First-principles data

Compound & Space group & Functional & Remark & Energy of mixing ΔE$_{mix}$ (reference states: BaO$_3$ and BaS$_3$, both in space group Aea2) [meV/atom] \\
\hline
BaS$_2$O & Aea2 & HSE06 hybrid DFT & doubtful: the cell and its end members may not have kept one structure & 90.18 \\